Calculated properties

HSE06-D3(BJ)//r²SCAN+rVV10 predicts that the reaction N-H* + TiCl4 → N-TiCl3* + HCl (first ligand exchange) on GaN(10-10), with one NH2 on each top Ga and one H on each top N (0.99 nm² cell) has a calculated thin-slab band gap including surface states before the reaction of 3.57 eV, a highest occupied level of the slab relative to the vacuum level before the reaction of -5.72 eV, a slab LUMO energy relative to vacuum before the reaction step of -2.15 eV, a calculated thin-slab band gap including surface states after the reaction and removal of any gaseous product of 3.59 eV, a top of the slab's occupied states referenced to vacuum after the step once any gaseous product has left of -7.28 eV and a slab LUMO energy relative to vacuum after the reaction step (any gaseous product removed) of -3.69 eV.
HSE06-D3(BJ)//r²SCAN+rVV10 predicts that the etch step (*C)Si(OH)3 + H2O(g) → *CH + Si(OH)4(g) (H2O breaking the last Si-C back bond; once the site has reacted with 2 H2O) on H-covered 4H-SiC(0001) with one adatom bound to each topmost Si (simulation cell of 0.98 nm²) (remark: on the hexagonally stacked one of this polytype's two terraces) has a calculated band gap of the thin slab before the reaction step, including surface states of 3.42 eV, a highest occupied level of the slab relative to the vacuum level before reaction of -6.05 eV, a lowest unoccupied level of the slab relative to the vacuum level before reaction of -2.63 eV and a calculated electronic gap of the thin slab model at the TS geometry, counting surface states of 3.29 eV.
HSE06-D3(BJ)//r²SCAN+rVV10 predicts that the etch step (*O)HfF3 + H2O(g) → *OH + HfF3(OH)(g) (H2O breaking the last Hf-O back bond; once the site has reacted with 2 HF; Hf in place of the reacting Si atom; the site also has a dative bond to *OH) on SiO2(101) surface in the α-cristobalite phase with a silanol number of 4.9 OH/nm² (single silanols) (simulation cell of 1.63 nm²) (remark: the reference surface relaxed to a lower form; the saddle covers only part of the step) has a calculated electronic gap of the thin slab model at the TS geometry, counting surface states of 7.28 eV.
HSE06-D3(BJ)//r²SCAN+rVV10 gives the etch step (*N)3Si(OH) + H2O(g) + H2O(g) → (*N)2Si(OH)2 + *NH + H2O(g) (H2O breaking the Si-N back bond, with a second H2O as the proton's relay) on amorphous Si3N4 with NH2 and NH surface densities of 4.3 and 4.3 nm⁻² (reacting Si: initial d(Si-O) = 1.65 Å, d(Si-N) = 1.74, 1.75, 1.77 Å, 1.75 Å bond broken, 1.16 nm² supercell) (remark: its edge-sharing tetrahedra may be unusually reactive; one patch of a glass that a learned potential made; one site of one small amorphous model; the surface is metastable, as it has a lower form) a calculated thin-slab band gap including surface states after the reaction step and removal of any gaseous product of 4.51 eV, a position of the slab's highest occupied electronic level after the step and loss of any gaseous product (vacuum level set to zero) of -5.40 eV and a lowest unoccupied energy level of the slab relative to vacuum after the reaction step and removal of any gaseous product of -0.89 eV.
r²SCAN+rVV10 predicts that the etch step (*Ge)(*GeH)2GeH + HCl(g) → (*GeH)2GeHCl + *GeH (HCl breaking the Ge-Ge back bond) on (110)-oriented germanium in which every top surface atom carries one H atom (simulation cell of 1.36 nm²) (remark: its k-points omit Γ, so the gap may be too wide) has a calculated band gap of the thin slab before the reaction step, including surface states of 2.13 eV, a calculated electronic gap of the thin slab model at the TS geometry, counting surface states of 1.21 eV and a calculated thin-slab energy gap with the products still on the surface, taking surface states into account of 2.13 eV.
HSE06-D3(BJ)//r²SCAN+rVV10 predicts that the etch step (*Si)2(*SiH)SiH + H(g) → (*Si)(*SiH)SiH2 + *Si• (H• breaking the Si-Si back bond; biaxially strained by +2%) on Si(100)-(2×1), with one H on each dimer atom (1.23 nm² cell) (remark: its k-points omit Γ, so the gap may be too wide) has a calculated band gap of the thin slab before the reaction step, including surface states of 2.08 eV, a highest occupied level of the slab relative to the vacuum level before reaction of -5.67 eV, a lowest unoccupied level of the slab relative to the vacuum level before reaction of -3.59 eV and a calculated thin-slab energy gap with the products still on the surface, taking surface states into account of 1.31 eV.
HSE06-D3(BJ)//r²SCAN+rVV10 gives the reaction O-H* + Sn(tBu)(NMe2)3 → O-Sn(tBu)(NMe2)2* + HNMe2 (first ligand exchange) on hydroxylated α-Al2O3(0001) (15.3 bridging OH nm⁻²) (in-plane supercell area of 1.37 nm²) a calculated thin-slab band gap including surface states before the reaction of 5.60 eV, a highest occupied level of the slab relative to the vacuum level before the reaction of -6.36 eV, a slab LUMO energy relative to vacuum before the reaction step of -0.76 eV and a calculated E_gap (thin slab, incl. surface states, TS) of 4.18 eV.
HSE06-D3(BJ)//r²SCAN+rVV10 gives the reaction O-H* + BCl3 → O-BCl2* + HCl (first ligand exchange) on hydroxylated monoclinic-phase HfO2(001) at 7.6 bridging OH per nm² (in-plane supercell area of 1.06 nm²) a calculated thin-slab band gap including surface states before the reaction of 5.94 eV, a highest occupied level of the slab relative to the vacuum level before the reaction of -7.85 eV, a slab LUMO energy relative to vacuum before the reaction step of -1.92 eV, a calculated thin-slab band gap including surface states after the reaction and removal of any gaseous product of 5.45 eV, a top of the slab's occupied states referenced to vacuum after the step once any gaseous product has left of -8.13 eV and a slab LUMO energy relative to vacuum after the reaction step (any gaseous product removed) of -2.69 eV.